Within PBEsol on HSE06 geometries, a pair made of an oxygen monovacancy and an aluminum-for-yttrium substitution (V_O–Al_Y) in cubic yttrium oxide (charge +1, spin 1/2, on the Y site with 6 O at a mean 2.28 Å, about C1 symmetry, nucleus: Y with 5 O at 2.20 to 2.39 Å, 4.04 Å from the atom with the most spin) (remark: hardly checked against measurements for such a metal; the orbital term is left out, and may be large; the isotropic part lacks core polarization) is found to have an isotropic hyperfine constant a of yttrium-89 of -68.3 MHz and a ⁸⁹Y dipolar hyperfine coupling constant T (A∥ = A_iso + 2T) of -4.91 MHz.